Computed values

P substituting for C (next to 3 V and 3 Zr) in Zr3VIn2C2 (P3m1) (1 in 8) was studied in PET-OMat-S (machine-learned potential), where its substitutional energy equals -0.57 eV.
Within LDA, thallium incorporated on the cadmium sublattice (Tl_Cd) in orthorhombic CdP₂ (on 1 of 8 sublattice sites) (remark: doubtful: it includes the strain energy of another functional's geometry) is found to have a substitutional energy of 1.28 eV.
Within r2SCAN+SOC, Al substituting for Ge (next to 4 Ir and 2 Pt) in Ir3PtGe4 (Pm) (1 in 16) (remark: doubtful: it includes the strain energy of another functional's geometry) is found to have a substitutional energy of -0.65 eV.
Within r2SCAN+D3(BJ)-ATM, germanium incorporated on the phosphorus sublattice (Ge_P) (site 4 of 5) in In₄Al₂NP₅ (No. 6) (on 1 of 10 sublattice sites) is found to have a substitutional energy of 1.78 eV.
Lead incorporated on the titanium sublattice (Pb_Ti) in NiAs-type TiSe (on 1 of 18 sublattice sites) was studied in TM (remark: doubtful: it includes the strain energy of another functional's geometry), where its substitutional energy equals 4.13 eV.
Within r2SCAN, silver incorporated on the palladium sublattice (Ag_Pd) in HfPd (No. 63) (on 1 of 12 sublattice sites) is found to have a substitutional energy of 1.73 eV.
Within SevenNet-l3i5 (machine-learned potential), palladium incorporated on the platinum sublattice (Pd_Pt) in PtAu₃ (No. 187) (on 1 of 9 sublattice sites) is found to have a substitutional energy of -0.20 eV.
Within r2SCAN, iridium incorporated on the cobalt sublattice (Ir_Co) (site 1 of 3) in RuCo₅Al₆ (No. 12) (on 1 of 15 sublattice sites) is found to have a substitutional energy of -0.99 eV.
Aluminum incorporated on the tin sublattice (Al_Sn) in Sn₃PtS₇Te (No. 160) (on 1 of 6 sublattice sites) was studied in PBEsol, where its substitutional energy equals -0.98 eV.
Within r2SCAN, silicon incorporated on the indium sublattice (Si_In) in rock-salt InTe (on 1 of 16 sublattice sites) is found to have a substitutional energy of 1.58 eV.
Molybdenum incorporated on the iron sublattice (Mo_Fe) in MnFe (No. 187) (on 1 of 18 sublattice sites) was studied in r2SCAN+rVV10, where its substitutional energy equals 0.34 eV.
Arsenic incorporated on the selenium sublattice (As_Se) in ordered Mg₀.₂₅Hg₀.₇₅Se₀.₅Te₀.₅ (No. 35) (on 1 of 8 sublattice sites) was studied in r2SCAN+D3(BJ)+SOC (remark: doubtful: it includes the strain energy of another functional's geometry), where its substitutional energy equals 1.39 eV.
Within HSE06, sulfur incorporated on the oxygen sublattice (S_O) (site 1 of 3) in keatite (SiO₂) (on 1 of 24 sublattice sites) is found to have a substitutional energy of 3.81 eV.
Tin incorporated on the vanadium sublattice (Sn_V) in Mg₃V₂O₈ (No. 64) (on 1 of 4 sublattice sites) was studied in r2SCAN, where its substitutional energy equals 6.11 eV.
Within HSE06, Ag substituting for Bi in Zr6RhBi2 (P-62m) (1 in 6) is found to have a substitutional energy of 1.93 eV.
Within LDA, tellurium incorporated on the sulfur sublattice (Te_S) in RuPS (No. 14) (on 1 of 12 sublattice sites) (remark: doubtful: it includes the strain energy of another functional's geometry) is found to have a substitutional energy of 1.97 eV.
Sn substituting for Sb in FrNa2SbS4 (I-42m) (1 in 4) was studied in PBEsol, where its substitutional energy equals 0.53 eV.
Within SevenNet-0 (machine-learned potential), silicon incorporated on the phosphorus sublattice (Si_P) (next to 4 Ga) in InGa₂P₂Sb (No. 44) (on 1 of 10 sublattice sites) is found to have a substitutional energy of 0.99 eV.
Within r2SCAN, Mn substituting for Ti in Ti2Mo3Si3 (C2/c) (1 in 8) is found to have a substitutional energy of 1.18 eV.
Within HSE06, selenium incorporated on the sulfur sublattice (Se_S) (site 3 of 5) in MgPb₂Sn₂S₅ (No. 160) (on 1 of 15 sublattice sites) (remark: doubtful: it includes the strain energy of another functional's geometry) is found to have a substitutional energy of 0.04 eV.
Within BEEF-vdW, Cu substituting for Ge in Cd2GeAs4 (Pnma) (1 in 4) (remark: doubtful: it includes the strain energy of another functional's geometry) is found to have a substitutional energy of 1.43 eV.
Copper incorporated on the germanium sublattice (Cu_Ge) in A15 Cr₃Ge (on 1 of 8 sublattice sites) was studied in HSE06 (remark: doubtful: it includes the strain energy of another functional's geometry), where its substitutional energy equals 1.77 eV.
Sulfur incorporated on the nitrogen sublattice (S_N) in YTiNO₂ (No. 24) (on 1 of 8 sublattice sites) was studied in r2SCAN+D3(BJ)-ATM, where its substitutional energy equals 1.77 eV.
Ge substituting for C (site 5 of 8) in TaSiC2 (Cm) (1 in 24) was studied in r2SCAN, where its substitutional energy equals 3.34 eV.
Zirconium incorporated on the hafnium sublattice (Zr_Hf) in HfNi₂Cu (No. 139) (on 1 of 8 sublattice sites) was studied in AM05 (remark: doubtful: it includes the strain energy of another functional's geometry), where its substitutional energy equals 0.22 eV.
Arsenic incorporated on the tellurium sublattice (As_Te) (next to 2 Ga and 1 In) in In₄Ga₂Te₃Se₃ (No. 8) (on 1 of 9 sublattice sites) was studied in r2SCAN+D3(BJ), where its substitutional energy equals 1.04 eV.
Arsenic incorporated on the silicon sublattice (As_Si) in Ca₂Pd₃Si (No. 166) (on 1 of 4 sublattice sites) was studied in r2SCAN+rVV10, where its substitutional energy equals -0.16 eV.
Within PET-OMat-S (machine-learned potential), copper incorporated on the titanium sublattice (Cu_Ti) in rock-salt TiC (on 1 of 16 sublattice sites) is found to have a substitutional energy of 5.92 eV.
O substituting for Se (site 3 of 3) in MgCu2SiSe4 (Pmn21) (1 in 16) was studied in r2SCAN+D4 (remark: doubtful: it includes the strain energy of another functional's geometry), where its substitutional energy equals -1.95 eV.
Aluminum incorporated on the sulfur sublattice (Al_S) in InS (No. 58) (on 1 of 16 sublattice sites) was studied in r2SCAN, where its substitutional energy equals 4.12 eV.
Within PBEsol, mercury incorporated on the indium sublattice (Hg_In) in ZnIn₂ (No. 225) (on 1 of 16 sublattice sites) is found to have a substitutional energy of -0.06 eV.
Within PBEsol, Sb substituting for As in Ga4N3As (Pm) (1 in 4) is found to have a substitutional energy of 1.90 eV.